Ba2Pd4Bi3Sb in P-4m2
functional: r²SCAN+rVV10
interband part of Im ε(ω) at a photon energy of 3 eV: 9.3
interband part of Im ε(ω) at a photon energy of 5 eV: 7.4

CuNiSrGe in R3m
functional: r²SCAN
interband part of Im ε(ω) at a photon energy of 0.5 eV: 43
interband part of Im ε(ω) at a photon energy of 0.75 eV: 16
interband part of Im ε(ω) at a photon energy of 1 eV: 15
interband part of Im ε(ω) at a photon energy of 1.25 eV: 9.7
interband part of Im ε(ω) at a photon energy of 1.5 eV: 14
interband part of Im ε(ω) at a photon energy of 2 eV: 7.6

ordered SrPt2Sn1.5Si0.5 in P-4m2
functional: r²SCAN
interband part of Im ε(ω) at a photon energy of 0.5 eV: 49
interband part of Im ε(ω) at a photon energy of 0.75 eV: 55
interband part of Im ε(ω) at a photon energy of 1 eV: 42
interband part of Im ε(ω) at a photon energy of 1.25 eV: 25
interband part of Im ε(ω) at a photon energy of 1.5 eV: 19
interband part of Im ε(ω) at a photon energy of 2 eV: 12

InAg5Ba in I-4m2
functional: r²SCAN
interband part of Im ε(ω) at a photon energy of 0.5 eV: 91
interband part of Im ε(ω) at a photon energy of 0.75 eV: 63
interband part of Im ε(ω) at a photon energy of 1 eV: 35
interband part of Im ε(ω) at a photon energy of 1.25 eV: 31
interband part of Im ε(ω) at a photon energy of 1.5 eV: 31
interband part of Im ε(ω) at a photon energy of 2 eV: 11

Ag6ScY5 in Cmmm
functional: r²SCAN
interband part of Im ε(ω) at a photon energy of 0.5 eV: 64
interband part of Im ε(ω) at a photon energy of 0.75 eV: 51
interband part of Im ε(ω) at a photon energy of 1 eV: 19
interband part of Im ε(ω) at a photon energy of 1.25 eV: 9.2
interband part of Im ε(ω) at a photon energy of 1.5 eV: 7.1
interband part of Im ε(ω) at a photon energy of 2 eV: 6.3

Ru2MnV5 in I4/mmm
functional: r²SCAN
interband part of Im ε(ω) at a photon energy of 0.5 eV: 65
interband part of Im ε(ω) at a photon energy of 0.75 eV: 42
interband part of Im ε(ω) at a photon energy of 1 eV: 39
interband part of Im ε(ω) at a photon energy of 1.25 eV: 37
interband part of Im ε(ω) at a photon energy of 1.5 eV: 35
interband part of Im ε(ω) at a photon energy of 2 eV: 42

RhNb8Si2Sb4 in I-42m
functional: r²SCAN
interband part of Im ε(ω) at a photon energy of 3 eV: 15
interband part of Im ε(ω) at a photon energy of 5 eV: 12

Al3AgY3Si2 in P-62m
functional: r²SCAN
interband part of Im ε(ω) at a photon energy of 3 eV: 18
interband part of Im ε(ω) at a photon energy of 5 eV: 7.0

ScIr3Al2 in P4/mmm
functional: r²SCAN
interband part of Im ε(ω) at a photon energy of 3 eV: 13
interband part of Im ε(ω) at a photon energy of 5 eV: 14

AuAg2Mg3 in P-3m1
functional: r²SCAN
interband part of Im ε(ω) at a photon energy of 3 eV: 3.5
interband part of Im ε(ω) at a photon energy of 5 eV: 3.2

InCuPtY in F-43m
functional: r²SCAN
interband part of Im ε(ω) at a photon energy of 3 eV: 7.6
interband part of Im ε(ω) at a photon energy of 5 eV: 7.4

Ga3InAg3 in P6_3/mmc
functional: r²SCAN
interband part of Im ε(ω) at a photon energy of 3 eV: 6.8
interband part of Im ε(ω) at a photon energy of 5 eV: 2.8

BiSn3Zn4Sr2 in P-4m2
functional: r²SCAN
interband part of Im ε(ω) at a photon energy of 3 eV: 20
interband part of Im ε(ω) at a photon energy of 5 eV: 4.9

In7Cu2La3 in R-3m
functional: r²SCAN
interband part of Im ε(ω) at a photon energy of 3 eV: 17
interband part of Im ε(ω) at a photon energy of 5 eV: 6.0

Pd2Ba2As in C2/m
functional: r²SCAN+rVV10
interband part of Im ε(ω) at a photon energy of 0.5 eV: 27
interband part of Im ε(ω) at a photon energy of 0.75 eV: 16
interband part of Im ε(ω) at a photon energy of 1 eV: 16
interband part of Im ε(ω) at a photon energy of 1.25 eV: 12
interband part of Im ε(ω) at a photon energy of 1.5 eV: 11
interband part of Im ε(ω) at a photon energy of 2 eV: 9.8

PdScY2O in P4/mmm
functional: r²SCAN
interband part of Im ε(ω) at a photon energy of 0.5 eV: 28
interband part of Im ε(ω) at a photon energy of 0.75 eV: 27
interband part of Im ε(ω) at a photon energy of 1 eV: 21
interband part of Im ε(ω) at a photon energy of 1.25 eV: 16
interband part of Im ε(ω) at a photon energy of 1.5 eV: 13
interband part of Im ε(ω) at a photon energy of 2 eV: 16